[ωB97X-D3(BJ)] intermediate of the gas-phase ligand exchange MoCp2Cl2 + SiH3N(CH3)2 → Mo(N(CH3)2)Cp2Cl + SiH3Cl, total spin 0, its only reacting bonds being the reactant-side Si-N and the product-side Mo-N: length of the Mo–Cl bond that is cleaved in the reaction = 4.01 Å, Mo-Cl Mayer bond order (bond broken by the reaction) = 0.06, length of the Si–N bond that is cleaved in the reaction = 1.83 Å, Si-N Mayer bond order (bond broken by the reaction) = 0.82, r_Mo–N (bond formed during the reaction) = 2.39 Å, molybdenum-nitrogen bond order from Mayer analysis for the bond that the reaction forms = 0.41
[ωB97X-D3(BJ)] reaction of MoClF5 with HCl to form MoCl2F4 and HF in the gas phase: new Mo–Cl bond length in the first product = 2.24 Å, Mo-Cl Mayer BO (bond formed, product 1) = 1.21, Hirshfeld atomic charge of molybdenum in product 1 = 0.99 e, distance between the newly bonded H and F atoms in the second product = 0.93 Å, H-F Mayer BO (bond formed, product 2) = 0.97
[ωB97X-D3(BJ)] the reactant complex of the gas-phase reaction MoOCl4 + Si(OH)3(Si(OH)3) → MoO(Si(OH)3)Cl3 + SiCl(OH)3, singlet; second reactant: a molecular model of an oxygen vacancy, which is an Si-Si bond; surface modeled: silica: length of the Mo–Cl bond that is cleaved in the reaction = 2.31 Å, Mo-Cl Mayer bond order (bond broken by the reaction) = 1.02, internuclear distance R(Si-Si) of the bond that undergoes scission = 2.32 Å, Mayer bond order of the Si-Si bond cleaved in the reaction = 0.88, r_Mo–Si (bond formed during the reaction) = 3.73 Å, molybdenum-silicon bond order from Mayer analysis for the bond that the reaction forms = 0.00
[ωB97X-D3(BJ)] gas-phase protolysis MoCp2Cl2 + HCOOH → Mo(HCOO)Cp2Cl + HCl: reacting Mo-Cl bond length in reactant 1 = 2.44 Å, MBO of the reacting Mo–Cl bond in reactant 1 = 0.91, q_Hirshfeld(Mo) in the first reactant = 0.50 e, H–O interatomic distance for the bond undergoing reaction in the second reactant = 0.97 Å, H-O Mayer BO (reacting bond, reactant 2) = 0.95